First-principles data

PET-OMat-S (machine-learned potential) predicts that Mn incorporated on the Fe sublattice in L12 FePd3 (Pm-3m, #221) (substituted fraction x = 1/8) has a substitution energy of -0.64 eV.